compound & space group & theory & remark & result \\
\hline
ScBi$_{2}$SeS$_{3}$Cl & Cm & PET-OMat-S (machine-learned potential) & doubtful: it relaxed to a cell whose proportions differ from the given one's by over 8% & modulus of rigidity (Hill average) 18.17 GPa; isotropic Young's modulus in the Voigt–Reuss–Hill (VRH) scheme 45.29 GPa; highest phonon frequency at q = 0 for the cell used in the calculation 293.7 cm⁻¹; ν$_{VRH}$ 0.246; longitudinal wave velocity of the polycrystalline aggregate 3.159 km s⁻¹; S-wave velocity of the polycrystalline material 1.833 km s⁻¹ \\
Pd$_{8}$Cu & I4/mmm & EAM (force field) & - & modulus of rigidity (Hill average) 50.87 GPa; isotropic Young's modulus in the Voigt–Reuss–Hill (VRH) scheme 140.1 GPa; elastic stiffness coefficient c$_{11}$ 273.6 GPa; elastic stiffness coefficient c$_{12}$ 124.8 GPa; elastic stiffness coefficient c$_{13}$ 169.8 GPa; elastic stiffness coefficient c$_{33}$ 226.7 GPa \\
ordered Hf$_{0.5}$Ti$_{1.5}$C & P$\bar{3}$m1 & PET-OMat-S (machine-learned potential) & - & modulus of rigidity (Hill average) 49.57 GPa; isotropic Young's modulus in the Voigt–Reuss–Hill (VRH) scheme 131.9 GPa; elastic stiffness coefficient c$_{11}$ 321.0 GPa; elastic stiffness coefficient c$_{12}$ 67.54 GPa; elastic stiffness coefficient c$_{13}$ 47.42 GPa; elastic stiffness coefficient c$_{33}$ 222.1 GPa \\
AgAlSiTe2Se2 & C2 & MACE-MPA-0 (machine-learned potential) & - & modulus of rigidity (Hill average) 15.89 GPa; isotropic Young's modulus in the Voigt–Reuss–Hill (VRH) scheme 40.91 GPa; highest phonon frequency at q = 0 for the cell used in the calculation 357.6 cm⁻¹; formation energy referenced to the I$\bar{4}$ phases of AgAlSiTe$_{4}$ and AgAlSiSe$_{4}$ 7.636 meV per atom; ν$_{VRH}$ 0.287; longitudinal wave velocity of the polycrystalline aggregate 3.344 km s⁻¹ \\